First-principles data

Compound	Case	Method	Remark	Charge state stable throughout the band gap of amorphous In₃GaZn₂O₈ [e]
H interstitial near the amorphous Al₂O₃/amorphous In₃GaZn₂O₈ interface	depth of 0.5 Å in amorphous Al₂O₃ from interface 2, 1 O neighbor(s) in charge state +1, 1 In and 1 Zn neighbor(s) in charge state -1	HISS	one site in one model; shallow levels aren't counted; its depth differs with its charge	1
Sn_In-H complex near the a-HfO₂/a-In₃GaZn₂O₈ interface	6.6 Å into the a-In₃GaZn₂O₈ from interface 1	hybrid DFT (HSE06)	one site in one model; shallow levels aren't counted	2